Simulation summary

Q: What does MACE-MPA-0 (machine-learned potential) give for Mo2PtRh (I4/mmm)?
A: The C44 is 191.1 GPa, the Hill-averaged Poisson ratio is 0.273, the polycrystalline longitudinal sound velocity is 6.004 km/s, the S-wave velocity of the polycrystalline material is 3.354 km/s and the θ_D^el is 449.5 K.

Task: estimate the hybrid DFT (HSE06) result for tetragonal CuNi₂Sn (P4/mmm).
Answer: computed E_g 0.0 eV

Q: What does DFT-PBEsol give for tetragonal MgNb₂Si₂ (P4/mbm)?
A: The lowest q = 0 optical phonon frequency ν_opt (minus sign if imaginary) is 115.5 cm^-1, the phonon resistivity ρ_ph perpendicular to c at T = 300 K is 51.38 μΩ-cm, the c-axis ρ_e-ph at 300 K is 16.94 μΩ-cm, the electron-phonon coupling strength λ is 0.366 and the mean free path of electrons at 300 K is 5.668 nm.

Q: What does BLYP give for cubic Ca₃GeO₅ (P-43m) (with the lattice vectors of Sr₃GeO₅)?
A: The lowest q = 0 optical phonon frequency ν_opt (minus sign if imaginary) is -117.1 cm^-1, the average ε_∞ is 3.496, the zero-frequency electronic refractive index (directional average) is 1.870 and the birefringence (n_e − n_o) is 0.000.